Computed values

At the MACE-MPA-0 (machine-learned potential) level, Sc2GaAl3N6 in Cm (-1% uniaxial strain along [100]) shows a volume of 9.8 Å³ per atom. According to PBEsol, KLiTa2O6 in R3 (-1.5% biaxial strain in the (0001) plane) has a lowest optical phonon at the zone centre (negative if imaginary) of 78.48 cm⁻¹, a mean electronic relative permittivity of 5.136, a long-wavelength refractive index (mean over directions) of 2.266 and a birefringence (extraordinary less ordinary index) of 0.003.